Computed values

According to r2SCAN+rVV10, polar orthorhombic (Pca21) HfO2 with La on 6.25% of the cation sites and compensating vacancies on 1.56% of the O sites ((111) film at +2% biaxial strain, one quasi-random Hf30La2O63 cell, uniform polarization reversal with oxygen crossing the cation planes, through Pbcm) (remark: not checked against measurements) has a switching barrier Eb of 160.9 meV per formula unit, an energy difference between the reversed and initial states at fixed dopant positions of 0.9 meV per formula unit, a switched charge density along c divided by two (Ps) of 69.9 μC cm⁻² and a spontaneous polarisation normal to the film surface, Ps,⊥ of 39.8 μC cm⁻².
According to r2SCAN, Pca2₁ ZrO2 with 6.25% Sn on the cation sites (uniform cation-plane-crossing switching path through Pbcm (oxygen crosses), (001) film, ε_biax = +2%, one quasirandom Zr30Sn2O64 cell) (remark: not checked against measurements) has a switching barrier Eb of 168.9 meV per formula unit, an energy difference between the reversed and initial states at fixed dopant positions of 0.3 meV per formula unit and a switched charge density along c divided by two (Ps) of 77.1 μC cm⁻².
According to PBEsol, wurtzite Al0.75Sc0.25N with Ca on 4.17% of the cation sites and O on 4.17% of the anion sites (stress-free, one quasi-random Al34Sc12Ca2N46O2 cell, uniform polarization reversal through the layered hexagonal structure) (remark: not checked against measurements) has a switching barrier Eb of 90.2 meV per formula unit, an energy difference between the reversed and initial states at fixed dopant positions of 11.3 meV per formula unit and a switched charge density along c divided by two (Ps) of 109.4 μC cm⁻².
According to PBEsol, o-ZrO2 (Pca2₁, polar) with 3.12% of O sites vacant and uncompensated ((111) thin film, ε_biaxial = +2%, Zr32O62 supercell, coherent switching via Pbcm with oxygen passing through the cation layers) (remark: not checked against measurements) has a switching barrier Eb of 139.5 meV per formula unit, an energy difference between the reversed and initial states at fixed dopant positions of 4.7 meV per formula unit and a switched charge density along c divided by two (Ps) of 68.0 μC cm⁻².
At the HSE06 on r2SCAN+rVV10 geometries level, polar orthorhombic (Pca21) HfO2 with Y on 6.25% of the cation sites and compensating vacancies on 1.56% of the O sites ((001) film at 0% biaxial strain, one quasi-random Hf30Y2O63 cell, lowest unconstrained path found for polarization reversal in 32 formula units) (remark: not checked against measurements; the path passes a structure below both polar states) shows a switching barrier Eb of 35.0 meV per formula unit.
At the r2SCAN+rVV10 level, vacancy-compensated Y-doped Pca2₁ Hf0.5Zr0.5O2, Y on 12.5% of cation sites and vacancies on 3.12% of O sites ((001) layer, -2% biaxial strain, one quasi-random Hf14Zr14Y4O62 structure, lowest polarization-inversion path found with no constraint on the path, 32 formula units) (remark: not checked against measurements) shows a switching barrier Eb of 51.9 meV per formula unit.
According to r2SCAN, wurtzite-structure Al0.75Sc0.25N containing 2.08 at.% magnesium and 2.08 at.% hafnium relative to total cations (zero external stress, single Al34Sc12HfMgN48 SQS cell, lowest-lying free (unconstrained) switching path found, 48-f.u. cell) (remark: not checked against measurements) has a switching barrier Eb of 67.9 meV per formula unit.
According to r2SCAN+rVV10, Pca2₁ ZrO2 with 12.5% Ce on the cation sites (uniform cation-plane-crossing switching path through Pbcm (oxygen crosses), (001) film, ε_biax = 0%, one quasirandom Zr28Ce4O64 cell) (remark: not checked against measurements) has a switching barrier Eb of 131.9 meV per formula unit, an energy difference between the reversed and initial states at fixed dopant positions of -0.2 meV per formula unit and a switched charge density along c divided by two (Ps) of 70.9 μC cm⁻².